isolated neutral He–Ne diatomic system, lowest state found, head-on (180° c.m. scattering), c.m. energies / scalar-relativistic MP2 (remark: the same calculation in r2SCAN missed its lab check on noble gases' repulsion below 80 eV) / r_min at 1 eV 1.546 Å / r_min at 3 eV 1.295 Å / r_min at 10 eV 1.010 Å / r_min at 30 eV 0.720 Å / r_min at 100 eV 0.4143 Å / r_min at 300 eV 0.2607 Å
isolated neutral Na–Pb diatomic system, lowest state found, head-on (180° c.m. scattering), c.m. energies / scalar-relativistic ωB97M-V (remark: not checked against measurements) / r_min at 300 eV 0.791 Å / r_min at 1000 eV 0.554 Å / r_min at 3000 eV 0.3809 Å
isolated neutral V–Cs diatomic system, lowest state found, head-on (180° c.m. scattering), c.m. energies / scalar-relativistic r²SCAN (remark: not checked against measurements) / r_min at 300 eV 0.873 Å / r_min at 1000 eV 0.616 Å / r_min at 3000 eV 0.4369 Å
isolated neutral Mn–As diatomic system, lowest state found, head-on (180° c.m. scattering), c.m. energies / scalar-relativistic PBE0 (remark: not checked against measurements) / r_min at 1 eV 1.811 Å / r_min at 3 eV 1.697 Å / r_min at 10 eV 1.498 Å / r_min at 30 eV 1.273 Å / r_min at 100 eV 1.009 Å / r_min at 300 eV 0.779 Å
isolated neutral B–Tc diatomic system, lowest state found, head-on (180° c.m. scattering), c.m. energies / scalar-relativistic CCSD(T) (remark: not checked against measurements) / r_min at 1 eV 1.348 Å / r_min at 3 eV 1.293 Å / r_min at 10 eV 1.173 Å / r_min at 30 eV 1.009 Å / r_min at 100 eV 0.786 Å / r_min at 300 eV 0.578 Å
isolated neutral O–Ta diatomic system, lowest state found, head-on (180° c.m. scattering), c.m. energies / scalar-relativistic r²SCAN (remark: not checked against measurements) / r_min at 300 eV 0.674 Å / r_min at 1000 eV 0.4752 Å / r_min at 3000 eV 0.3233 Å
isolated neutral Cr–Cu diatomic system, lowest state found, head-on (180° c.m. scattering), c.m. energies / scalar-relativistic PBE0 (remark: not checked against measurements) / r_min at 1000 eV 0.520 Å / r_min at 3000 eV 0.3646 Å
isolated neutral Rb–Sb diatomic system, lowest state found, head-on (180° c.m. scattering), c.m. energies / scalar-relativistic CCSD(T) (remark: not checked against measurements) / r_min at 1 eV 2.512 Å / r_min at 3 eV 2.232 Å / r_min at 10 eV 1.872 Å / r_min at 30 eV 1.559 Å / r_min at 100 eV 1.225 Å / r_min at 300 eV 0.944 Å
isolated neutral Br–Mo diatomic system, lowest state found, head-on (180° c.m. scattering), c.m. energies / scalar-relativistic Hartree-Fock (remark: not checked against measurements) / r_min at 1000 eV 0.634 Å / r_min at 3000 eV 0.4568 Å
isolated neutral Tc–Rh diatomic system, lowest state found, head-on (180° c.m. scattering), c.m. energies / scalar-relativistic MP2 (remark: not checked against measurements) / r_min at 100 eV 1.118 Å / r_min at 1000 eV 0.687 Å / r_min at 3000 eV 0.4877 Å
isolated neutral Ta–Ir diatomic system, lowest state found, head-on (180° c.m. scattering), c.m. energies / scalar-relativistic Hartree-Fock (remark: not checked against measurements; lacks spin-orbit coupling, which matters here) / r_min at 1 eV 1.970 Å / r_min at 3 eV 1.825 Å / r_min at 10 eV 1.638 Å / r_min at 30 eV 1.442 Å / r_min at 100 eV 1.205 Å
isolated neutral K–Fe diatomic system, lowest state found, head-on (180° c.m. scattering), c.m. energies / scalar-relativistic r²SCAN (remark: not checked against measurements) / r_min at 1 eV 1.963 Å / r_min at 3 eV 1.726 Å / r_min at 10 eV 1.427 Å / r_min at 30 eV 1.179 Å / r_min at 100 eV 0.905 Å / r_min at 300 eV 0.693 Å
isolated neutral Mg–Tc diatomic system, lowest state found, head-on (180° c.m. scattering), c.m. energies / scalar-relativistic r²SCAN (remark: not checked against measurements) / r_min at 300 eV 0.727 Å / r_min at 1000 eV 0.503 Å / r_min at 3000 eV 0.3321 Å
isolated neutral Ar–I diatomic system, lowest state found, head-on (180° c.m. scattering), c.m. energies / scalar-relativistic r²SCAN (remark: not checked against measurements) / r_min at 1000 eV 0.600 Å / r_min at 3000 eV 0.4048 Å
an isolated pair of neutral Mg and Co atoms, lowest electronic state found, head-on collision, by centre-of-mass energy / scalar-relativistic ωB97M-V (remark: not checked against measurements) / r_min at 1000 eV 0.430 Å / r_min at 3000 eV 0.2842 Å
an isolated pair of neutral Mg and Cl atoms, lowest electronic state found, head-on collision, by centre-of-mass energy / scalar-relativistic ωB97M-V (remark: not checked against measurements) / r_min at 1 eV 1.649 Å / r_min at 3 eV 1.572 Å / r_min at 10 eV 1.408 Å / r_min at 30 eV 1.173 Å / r_min at 100 eV 0.847 Å / r_min at 300 eV 0.609 Å
isolated neutral O–Ca diatomic system, lowest state found, head-on (180° c.m. scattering), c.m. energies / scalar-relativistic LDA (remark: not checked against measurements) / r_min at 1 eV 1.273 Å / r_min at 3 eV 1.225 Å / r_min at 10 eV 1.106 Å / r_min at 30 eV 0.938 Å / r_min at 100 eV 0.739 Å / r_min at 300 eV 0.558 Å
isolated neutral Ar–La diatomic system, lowest state found, head-on (180° c.m. scattering), c.m. energies / scalar-relativistic CCSD(T) (remark: not checked against measurements) / r_min at 3000 eV 0.4099 Å
isolated neutral Pd–Cd diatomic system, lowest state found, head-on (180° c.m. scattering), c.m. energies / scalar-relativistic ωB97M-V (remark: not checked against measurements) / r_min at 1000 eV 0.705 Å / r_min at 3000 eV 0.509 Å
isolated neutral As–Br diatomic system, lowest state found, head-on (180° c.m. scattering), c.m. energies / scalar-relativistic Hartree-Fock (remark: not checked against measurements) / r_min at 1000 eV 0.610 Å / r_min at 3000 eV 0.4237 Å
isolated neutral Se–Ag diatomic system, lowest state found, head-on (180° c.m. scattering), c.m. energies / scalar-relativistic Hartree-Fock (remark: not checked against measurements) / r_min at 1 eV 2.003 Å / r_min at 3 eV 1.868 Å / r_min at 10 eV 1.642 Å / r_min at 30 eV 1.397 Å / r_min at 100 eV 1.126 Å / r_min at 300 eV 0.897 Å
isolated neutral Sn–Ta diatomic system, lowest state found, head-on (180° c.m. scattering), c.m. energies / scalar-relativistic PBE0 (remark: not checked against measurements) / r_min at 300 eV 0.982 Å / r_min at 1000 eV 0.737 Å / r_min at 3000 eV 0.543 Å
isolated neutral Ti–Te diatomic system, lowest state found, head-on (180° c.m. scattering), c.m. energies / scalar-relativistic ωB97M-V (remark: not checked against measurements) / r_min at 1000 eV 0.611 Å / r_min at 3000 eV 0.4254 Å
isolated neutral Co–Ir diatomic system, lowest state found, head-on (180° c.m. scattering), c.m. energies / scalar-relativistic LDA (remark: not checked against measurements) / r_min at 300 eV 0.853 Å / r_min at 1000 eV 0.647 Å / r_min at 3000 eV 0.4727 Å